Formula; Space group; Case; Theory; Result
Ir2B3; P63/mmc; (10-10) surface; the study of adsorption in HSE06 (starting from r2SCAN's structures); hydrogen adsorption energy calculated with the HSE06 hybrid functional -0.045 eV
NbCuGe; Pnma; (210) surface; the study of adsorption in HSE06 (starting from r2SCAN's structures); "hydrogen adsorption energy calculated with the HSE06 hybrid functional -0.602 eV; CO adsorption energy (HSE06) -1.46 eV; ΔE_ads(H) − ΔE_ads(CO) (HSE06) 0.86 eV"